Computed values

* PdNi5 in P-3m1, Pt dopant on a Ni site (site 3 of 3), 20% Pt: WC density of states N(E) averaged over approximately EF ± 0.4 eV 1.474 states/eV per atom, near-EF spin polarization -59.25 %, total magnetization of the cell 3.226 μ_B, max. atomic spin moment ms 0.782 μ_B